DFT results

EAM (force field) predicts that AuCuTa (P-6m2, no. 187) has a modulus of rigidity (Hill average) of 29.18 GPa, a Hill Young's modulus E_H of 81.86 GPa, an elastic stiffness constant C11 of 170.2 GPa, an elastic stiffness constant C12 of 120.8 GPa, an elastic stiffness constant C13 of 98.47 GPa and an elastic stiffness constant C33 of 310.5 GPa.
PET-OMat-S (machine-learned potential) gives TaNbMn2 (P4/mmm) a modulus of rigidity (Hill average) of 97.75 GPa, a Hill Young's modulus E_H of 255.4 GPa, an elastic stiffness constant C11 of 410.7 GPa, an elastic stiffness constant C12 of 124.4 GPa, an elastic stiffness constant C13 of 124.4 GPa and an elastic stiffness constant C33 of 408.8 GPa.
MACE-MPA-0 (machine-learned potential) predicts that Nb2Sb3Ta (I41md, no. 109) has a modulus of rigidity (Hill average) of 68.87 GPa, a Hill Young's modulus E_H of 178.9 GPa, an elastic stiffness constant C11 of 218.8 GPa, an elastic stiffness constant C12 of 150.3 GPa, an elastic stiffness constant C13 of 105.8 GPa and an elastic stiffness constant C33 of 191.0 GPa.
DFT (PBEsol) gives double perovskite AlO6Sr2Ta (Fm-3m, no. 225) a modulus of rigidity (Hill average) of 114.7 GPa, a Hill Young's modulus E_H of 284.9 GPa, an elastic stiffness constant C11 of 322.7 GPa, an elastic stiffness constant C12 of 114.1 GPa and an elastic stiffness constant C44 of 122.2 GPa.
HSE06 hybrid DFT gives B4MnZr2 (Immm, no. 71) (remark: doubtful) a modulus of rigidity (Hill average) of 129.3 GPa, a Hill Young's modulus E_H of 311.8 GPa, a maximum zone-centre vibrational frequency of the computational cell of 830.1 1/cm, a mixing energy relative to Zr3B4 and Mn3B4 in the Immm structure of 159.4 meV atom⁻¹, a ν_VRH of 0.206 and a v_L (polycrystal) of 7.746 km s⁻¹.
PET-MAD-S 1.6 (machine-learned potential) gives K2S3SeSiSr (P1, no. 1) a modulus of rigidity (Hill average) of 11.70 GPa, a Hill Young's modulus E_H of 30.44 GPa, a ν_VRH of 0.301, a v_L (polycrystal) of 3.797 km s⁻¹, a polycrystalline transverse sound velocity of 2.025 km s⁻¹ and a Debye temperature from elastic wave velocities of 224.9 K.
PET-OMat-S (machine-learned potential) predicts that CuPdRhSc (Pmmm, no. 47) has a modulus of rigidity (Hill average) of 54.34 GPa, a Hill Young's modulus E_H of 144.8 GPa, a ν_VRH of 0.332, a v_L (polycrystal) of 4.957 km s⁻¹, a polycrystalline transverse sound velocity of 2.486 km s⁻¹ and a Debye temperature from elastic wave velocities of 336.6 K.
PET-OMat-S (machine-learned potential) predicts that HfTiSi (Ima2) has a modulus of rigidity (Hill average) of 92.68 GPa, a Hill Young's modulus E_H of 226.6 GPa, an E − E(P-62m) of 37.33 meV atom⁻¹, a ν_VRH of 0.222, a v_L (polycrystal) of 5.644 km s⁻¹ and a polycrystalline transverse sound velocity of 3.373 km s⁻¹.